crystal & symmetry & case & functional & remark & result \\
\hline
rhombohedral LaFBr$_2$ & #160 & - & rev-vdW-DF2 & - & orientationally averaged effective hole mass (harmonic average) 0.886 m_e \\
K2NiF4-type Ca$_2$GeO$_4$ & - & -0.75% biaxial strain parallel to (001) & PBEsol & - & orientationally averaged effective hole mass (harmonic average) 1.222 m_e; elastic strain energy 1.113 meV/atom; ⟨σ$_∥$⟩ (tension positive) -1.984 GPa \\
rhombohedral Rh$_4$Sb$_4$SeS$_3$ & #146 & - & rMGGAC & - & orientationally averaged effective hole mass (harmonic average) 0.408 m_e \\
hexagonal N & #194 & at 0.5 GPa & HSE06+D3 & doubtful: two programs disagree under rev-vdW-DF2 & orientationally averaged effective hole mass (harmonic average) 2.793 m_e \\
C12H12N2Te2 & P-1 & - & HISS & doubtful & orientationally averaged effective hole mass (harmonic average) 1.273 m_e \\
rhombohedral InTlF$_6$ & #148 & - & LDA & doubtful: it relaxed to a cell whose proportions differ from the given one's by over 8% & orientationally averaged effective hole mass (harmonic average) 2.641 m_e \\
BeAsP & Pna21 & - & GLLB-SC & - & orientationally averaged effective hole mass (harmonic average) 0.580 m_e \\
trigonal Ti$_2$SnHfS$_8$ & #156 & - & rev-vdW-DF2 & doubtful: the gap is so narrow that the bands may be inverted & orientationally averaged effective hole mass (harmonic average) 0.801 m_e \\